Simulation summary

| compound | symmetry | case | functional | remark | result |
|---|---|---|---|---|---|
| methylated a-SiO₂ representing SiOCH, with surface densities of 2.8 nm⁻² for Si-CH₃ and 1.4 nm⁻² for OH | - | reaction O-H* + Ru(C6H6)(chd) → O-Ru(chd)(C6H6·H)* (Ru(C6H6)(chd) = (benzene)(1,3-cyclohexadiene)ruthenium), surface cell area 1.45 nm², p = 10 Pa | transition-state theory on HSE06-D3(BJ)//r2SCAN+rVV10 | r2SCAN+rVV10 missed its lab check on sticking probabilities; a higher saddle may lie on the way; a lower path may exist; one patch of a glass that a learned potential made; the slab may have a lower form; with estimated vibrations | common logarithm of the forward reaction rate coefficient (per second, from the adsorbed state) at 250 °C -4.4 |
| the reaction CCHCHC* + O* → CCHCC* + OH* on Mo(110) | - | - | harmonic transition-state theory on rev-vdW-DF2 | this method missed its lab check on barriers | common logarithm of the rate constant of the forward reaction in s⁻¹ per site, at 200 °C and unit coverages -9.3; common logarithm of the rate constant of the forward reaction in s⁻¹ per site, at 300 °C and unit coverages -5.4; common logarithm of the rate constant of the forward reaction in s⁻¹ per site, at 400 °C and unit coverages -2.6; log10 of the reverse rate constant in s⁻¹ at 300 °C, per site at unit coverages 3.9 |
| amorphous InZnO_x (In/Zn = 1/5) | - | Zn atom (neighbours O at 1.91, 1.96, 2.02 and 2.18 Å; H at 1.74 Å; nearest metal Zn at 2.65 Å; 1.74 Å from the defect) at interstitial H (charge 0; as H on metal; nearest metals Zn at 1.7 Å, Zn at 2.2 Å, Zn at 2.6 Å, In at 2.6 Å and Zn at 2.6 Å) | LAK on r2SCAN geometries | a learned potential made the glass; the isotropic part lacks core polarization; this form is never the stable one in HSE06 | isotropic ⁶⁷Zn hyperfine coupling constant 1.3 MHz; ⁶⁷Zn hyperfine principal value (smallest in magnitude) -5.3 MHz; zinc-67 principal hyperfine parameter A of intermediate magnitude -10.2 MHz; ⁶⁷Zn hyperfine coupling Azz (largest-magnitude principal value) 19.4 MHz |
| second activated complex formed when an aqueous OH⁻ ion cleaves the silicon–oxygen bond of the SiO₂ model compound SiF₃-OSi(OSiH₃)₃ | - | 3 further explicit waters, etchant at 1 mol/L, associative path; at this point: Si-O forms | ωB97M-V/SMD//B3LYP-D4 | - | Si(central)–O(leaving) Wiberg index 0.59; IAO atomic charge at the Si centre 1.98 e; leaving O atom charge (IAO) -1.02 e; WBI of the forming Si–O bond 0.07 |
| rutile TiO₂ with 1 Bi_Ti and 1 H_i per 8-f.u. cell | - | lowest-energy configuration found, zero stress, space group P1 | HSE06 on r2SCAN+rVV10 geometries | not checked against measurements | computed energy band gap 2.79 eV |
| N_O defect in a-Ga-Zn-O (Ga/Zn = 5/1) | - | site: O, original coordination: 3 Ga (1.83, 1.84, 1.92 Å), Fermi level: CBM, reference states: ½N₂ and ½O₂ | HSE06 (relaxed in HSE06) | a learned potential made the glass; not checked against measurements, and a related check on crystals missed; one site in one model | formation energy of the defect in the +1 charge state 6.79 eV; formation energy of the defect in the 0 charge state 4.78 eV; formation energy of the defect in the -1 charge state 2.73 eV |
| parallel-stacked bilayer InSe switched from AbbA BccB to AbbA CaaC by interlayer sliding | - | biaxially strained by +1%, stacking written from the bottom layer up, anion sites capitalized | rev-vdW-DF2 | not checked against measurements; sensitive to the choice of valence shells | FK-model line energy of a shear stacking boundary 0.645 eV/nm; tensile domain-wall energy per unit length in the FK model 1.052 eV/nm; width of a tensile stacking boundary according to the Frenkel-Kontorova model 5.34 nm |
| amorphous In-Ga-Zn oxide (In:Ga:Zn = 1:4:1) | - | In atom (neighbours O at 2.15, 2.16, 2.17, 2.23, 2.26 and 2.34 Å; nearest metal Ga at 3.10 Å; 4.9 Å from the defect) at an O vacancy holding one H (charge 0; as H on metal; the missing O was bonded to 2 Ga and 1 Zn; nearest metals Ga at 1.7 Å, Ga at 2.0 Å, Zn at 2.2 Å, Ga at 3.3 Å and Ga at 3.3 Å) | HSE06 on r2SCAN geometries | a learned potential made the glass; it may ionize in a larger cell; this form is never the stable one in HSE06 | s-orbital spin population in the atom's PAW sphere 0.009 electrons; p-electron spin moment of the atom within its PAW sphere 0.002 electrons; d-orbital spin population in the atom's PAW sphere 0.000 electrons |
| amorphous InGaZnO₄ quenched at 3 K/ps | - | In atom (bonded to 5 O and 1 H; to 6 O without the defect; 2.01 Å from the defect) at interstitial H (charge -1; as H on metal; nearest metals Zn at 1.8 Å, In at 2.0 Å, In at 2.4 Å, Ga at 2.7 Å and Ga at 2.7 Å) | DFT (r2SCAN) | such values missed their lab check, which had only other elements; a learned potential made the glass; usually not the lowest form at this charge | C_Q(¹¹⁵In) -209 MHz; electric-field-gradient (EFG) asymmetry η 0.23 |
| Rh(acac)(CO)₂/Si₂H₆ thermal ALD process for Rh on Rh(211) | - | doses: 10 Pa for 2 s then 100 Pa for 10 s, with 5 s purges, acac: acetylacetonate | a mean-field microkinetic model on rev-vdW-DF2 (worse than guessing on published processes) | this model missed its lab check; every site acts as a step edge in the model; the precursor already loosens a ligand as it lands; the model has no sink for the precursor's carbon, so any that stays limits growth; saturation is unsure, as dense layers rebuild the surface; no growth of Rh, with solid SiC favoured; that may be false, as this functional puts deposition too far uphill | net per-cycle Rh growth at 100 °C 0.00 atoms/nm²; net per-cycle Rh growth at 200 °C 0.00 atoms/nm² |
| 4H-SiC | P63mc | interstitial N next to interstitial O, 4H polytype, charge +2, spin 1/2, about Cs symmetry | hybrid DFT (HSE06) | - | combined contribution of all carbon atoms to the net spin magnetisation 0.43 electrons; combined contribution of all nitrogen atoms to the net spin magnetisation 0.35 electrons; combined contribution of all oxygen atoms to the net spin magnetisation 0.01 electrons; combined contribution of all silicon atoms to the net spin magnetisation 0.20 electrons |
| fcc gold | - | aluminum at a substitutional site (Al_Au) | DFT (PBEsol) | this method missed its lab check | isotropic elastic dipole (positive for lattice expansion) -2.2 eV |
| dissociative (e,2e) ionization of gas-phase Nb(SH)₃ to SH⁺ and neutral Nb(SH)₂ | - | - | ωB97M-V//ωB97X-D3(BJ) | not checked against measurements; the neutral has a lower form | thermodynamic threshold (T = 0 K) 13.89 eV |
| a C dangling bond (backed by three C, a C on a Si site of the top layer) near the interface of SiO2 on the polar faces of 4H-SiC (model 4) | - | 0.9 Å into the 4H-SiC from interface 1, the Si face, (0001), of 4H-SiC against SiO2, total charge 0, reaction: C-H + HF → C-F + H2 | hybrid DFT (HSE06) | one path at one site in one model; an end point may not be fully relaxed; not checked against measurements | energy of the reaction's starting structure, taking the isolated uncharged passivated site plus HF in vacuum as zero 0.29 eV; energy of the reaction end point, taking the isolated charge-neutral passivated site plus HF(g) as zero 1.37 eV; reaction energy for infinitely separated reactants and products 1.09 eV |
| gaseous Ni(SiH3)Cp | - | - | ωB97M-V//ωB97X-D3(BJ) | the singlet is spin-contaminated, so the true gap may be twice this | E(singlet) − E(triplet) 35.0 kJ mol⁻¹ |
| isolated neutral He–Li atom pair | - | ΔE = E_pair − ΣE_atom, lowest electronic state identified | scalar-relativistic MP2 | not checked against measurements | pair interaction energy at an interatomic distance of 0.6 Å 22.72 eV; pair interaction energy at an interatomic distance of 0.7 Å 14.01 eV; pair interaction energy at an interatomic distance of 0.8 Å 8.659 eV; pair interaction energy at an interatomic distance of 0.9 Å 5.382 eV; pair interaction energy at an interatomic distance of 1 Å 3.380 eV; pair interaction energy at an interatomic distance of 1.1 Å 2.161 eV |